| Compound | Space group | Functional | Lattice constant a [Å] | Lattice constant b [Å] | Lattice constant c [Å] |
|---|---|---|---|---|---|
| orthorhombic GeSi2N4 | Imma | DFT-PBEsol | 5.584 | 5.604 | 7.916 |